Simulation summary

Interstitial O (charge 0; 0.3 Å into the Si from the interface; nearest its centre are O at 0.0 Å, Si at 1.6 Å and Si at 1.6 Å) in a stack of SiO2 on (110) silicon was studied in PBEsol on HSE06 geometries (remark: atoms' shifts narrowly missed their lab check; one small model of the interface), where its initial-state Si 2p binding-energy shift caused by the defect (mean over 2 atoms 1.6 Å from the defect's centre) equals 0.12 eV, its initial-state O 1s binding-energy shift caused by the defect (mean over 2 atoms 2.6 Å from the defect's centre) equals -0.07 eV, its initial-state Si 2p binding-energy shift caused by the defect (one atom 3.1 Å from the defect's centre) equals -0.19 eV, its initial-state O 1s binding-energy shift caused by the defect (one atom 3.2 Å from the defect's centre) equals -0.02 eV, its initial-state Si 2p binding-energy shift caused by the defect (one atom 3.2 Å from the defect's centre) equals -0.13 eV and its initial-state Si 2p binding-energy shift caused by the defect (one atom 3.4 Å from the defect's centre, the lower in value of 2 sorts there) equals -0.17 eV.